We ran PBEsol on CsRbH4N2 (Pm) and found that its electron effective mass m* is 0.39 m_e.
We ran r2SCAN on Fr2ZnH4 (I4/mmm) and found that its electron effective mass m* is 0.33 m_e.
When Mo3S2SeTe3 (Cm) is calculated with r²SCAN+D3(BJ), the electron effective mass m* is 0.60 m_e.
We ran r2SCAN on Cd2Hg2ZnS5 (R3m) and found that its electron effective mass m* is 0.09 m_e.
When Cs2SF4Cl2 (I4/m) is calculated with TPSS (remark: doubtful), the electron effective mass m* is 2.35 m_e.
We ran mBJ on Sr2AgP (R-3m) and found that its electron effective mass m* is 0.30 m_e.
When LiNbS3 (R3c) is calculated with MS-B86bl, the electron effective mass m* is 0.81 m_e.
We ran r²SCAN+rVV10 on La2YF3At6 (Cm) and found that its electron effective mass m* is 0.93 m_e.
We ran LDA on MgHgTe2 (Pmn21) and found that its electron effective mass m* is 0.05 m_e.
When InGa6P7 (R3m) is calculated with PBEsol (remark: doubtful), the electron effective mass m* is 0.19 m_e.
We ran PBEsol on Li2MgZnSb2 (P-4m2) (remark: doubtful) and found that its electron effective mass m* is 0.10 m_e.
We ran r2SCAN on BaSr2CaSe4 (Cmmm) (remark: doubtful) and found that its electron effective mass m* is 0.41 m_e.
We ran HSE06 on Sr2AuAs (R-3m) and found that its electron effective mass m* is 0.26 m_e.
We ran r2SCAN on Zn5STe4 (R3m) and found that its electron effective mass m* is 0.17 m_e.
We ran PBEsol on CsGaTe2 (C2) and found that its electron effective mass m* is 1.02 m_e.
When LiIn2AlCl6 (Fm-3m) is calculated with PBEsol, the electron effective mass m* is 0.37 m_e.
When MgCd4O5 (I-4) is calculated with PBEsol (remark: doubtful: the gap is so narrow that the bands may be inverted), the electron effective mass m* is 0.06 m_e.
We ran HISS on CdMnTe2 (Pmm2) (remark: not the ground state) and found that its electron effective mass m* is 0.12 m_e.
When Cs4SiCN4 (C2/m) is calculated with r2SCAN, the electron effective mass m* is 0.62 m_e.
When Cs2CuAuO4 (Amm2) is calculated with PBEsol+U (remark: doubtful), the electron effective mass m* is 1.96 m_e.
When NaAu3ZrSe4 (P-43m) is calculated with mBJ, the electron effective mass m* is 0.18 m_e.
We ran r2SCAN on Mg2InSbN4 (Pmn21) and found that its electron effective mass m* is 0.17 m_e.
We ran PBEsol on zirconium germanate (I41/amd) and found that its electron effective mass m* is 0.57 m_e.
We ran BEEF-vdW on LaLu2F3At6 (Cm) (remark: doubtful) and found that its electron effective mass m* is 3.28 m_e.